First-principles data

- Co3In [#221]: DFT-HSE06 net magnetization 1.18 μB/atom
- Sr2HfSnO6 [#14], substitutional scandium on the hafnium site, 1 in 4: DFT-PBEsol (remark: doubtful: the moment doesn't fit the electron count, so bands are partly filled on this k-mesh) total magnetization of the cell 0.624 Bohr magnetons, largest on-site spin moment 0.066 Bohr magnetons